We ran r²SCAN+rVV10 on the reaction [C2H3O2]* + Ru(cymene)(chd) → [C2H3O2]Ru(cymene)* + chd (Ru(cymene)(chd) = (1,3-cyclohexadiene)(p-cymene)ruthenium) at a full inhibitor layer of acetic acid (bound by AcOH + OH* → C2H3O2* + H2O; 3.4 per nm²) on amorphous SiO₂ with 4.1 OH/nm² (surface cell area 1.45 nm²) (remark: not checked against measurements; from a constrained structure, not a true saddle; one patch of a glass that a learned potential made; the products lie above the transition state; the slab has a lower form) and found that its ETS − E(separated reactants) is 2.24 eV.